Computed values

We ran GGA-PBEsol on orthorhombic ZnCdSSe in Pmc2<sub>1</sub> and found that its minimum optical phonon frequency ω<sub>min</sub> at the Γ point (imaginary modes negative) is 35.77 1/cm.
We ran r²SCAN on tetragonal Rh<sub>2</sub>LiSi<sub>2</sub> in P4/mbm and found that its formation enthalpy is -0.79 eV per atom.
When tetragonal TaTiO<sub>4</sub> in P-4m2 is calculated with GGA-PBEsol, the formation enthalpy is -2.79 eV per atom.
When MgCdZn6O8 in Cm (+1% biaxial strain in the (001) plane) is calculated with PBE0@PBE, the theoretical energy band gap is 3.21 eV.
We ran PET-MAD-S 1.6 (machine-learned potential) on trigonal ZnCdSeTe in P3m1 (-4.5% uniaxial strain along [1-100], other dimensions held) and found that its energy relative to the unstrained structure is 14.08 meV per atom and its uniaxial stress (+ tensile, − compressive) is -3.532 GPa.
We ran GGA-PBEsol on YScFe4 in F-43m (-1% biaxial strain in the (001) plane) and found that its volumetric mass density is 7.023 g/cm3, its nearest-neighbor distance averaged over all atoms is 2.580 Å, its shortest Fe–X distance (X in the first shell) is 2.433 Å, its longest Fe–X distance (X = first-shell neighbor) is 2.478 Å and its out-of-plane strain normal to (001) is 1.048 %.
We ran GGA-PBE on rhombohedral Al<sub>2</sub>AsSb in R3m (+0.8% biaxial strain in the (0001) plane) and found that its cell volume per atom is 27.1 Å3/atom.
When rhombohedral TiPrO<sub>3</sub> in R-3c is calculated with PET-OMat-S (machine-learned potential), the cell volume per atom is 12.4 Å3/atom.
We ran r²SCAN on orthorhombic SnNa<sub>2</sub>O<sub>3</sub> in Cmcm (remark: doubtful: it includes the strain energy of another functional's geometry) and found that its formation enthalpy is -1.82 eV per atom. In experiments on SnNa2O3 (phase not stated), the formation enthalpy is -276 kcal/mol (298 K).
When cubic ZrOSe in P2<sub>1</sub>3 is calculated with SevenNet-l3i5 (machine-learned potential), the minimum optical phonon frequency ω<sub>min</sub> at the Γ point (imaginary modes negative) is 112.6 1/cm.
When monoclinic Sn<sub>3</sub>SiO<sub>8</sub> in C2/m is calculated with r²SCAN, the electron effective mass m* is 0.25 m₀.
When trigonal Zr<sub>2</sub>S<sub>3</sub>Se in P3m1 is calculated with LDA, the formation enthalpy is -1.68 eV per atom.
We ran r2SCAN+D3(BJ) on tetragonal HgBr in I4/mmm (+2.25% shear strain between [110] and [001]) and found that its theoretical minimum vertical band gap is 2.863 eV.
When MoO3 in Cmcm (-2.4% uniaxial strain along [001]) is calculated with rev-vdW-DF2, the longest Mo–X distance (X = first-shell neighbor) is 1.679 Å and the mean transverse strain ε<sub>trans</sub> is 1.386 %.
When MgSiAs2 in R-3m is calculated with rSCAN, the cell volume per atom is 18.7 Å3/atom.
When monoclinic GaInSc<sub>2</sub>Cd<sub>2</sub>O<sub>8</sub> in C2/m (-3% biaxial strain in the (010) plane, other dimensions held) is calculated with rev-vdW-DF2, the theoretical minimum vertical band gap is 1.976 eV.